Computed values

Crystal, Space group, Method, Enthalpy of formation [eV/atom]
Ba3Ag4Au4, Immm, r²SCAN, -0.51
Mn5Al, Cmmm, r²SCAN, -0.10
V3Mn2Ru, P4/mmm, r2SCAN+rVV10, -0.26
BaBS3, P2_1/c, r²SCAN, -1.31
PbS2, P63mc, optB88-vdW, -0.05
Li2ThPd5, I4/mmm, r²SCAN, -0.69
InAs2Te, P4/mmm, r2SCAN+rVV10, 0.00
chalcopyrite CaGeN2, -, rev-vdW-DF2, -0.78
V2NH, R-3m, PBEsol, -0.92
Sc4In2O9, P-3c1, PBE0, -3.01
YHfN2, R-3m, r²SCAN, -1.98
LiVF3, R3c, r²SCAN, -3.09
Heusler LiAg2Sn, Fm-3m, PBEsol, -0.25
TlP5 (thallium pentaphosphide), Pmc2_1, r²SCAN, -0.06
BiAsTeSe2, R3m, optB88-vdW, -0.22
Ti3TcRh2, P4/mmm, r²SCAN, -0.81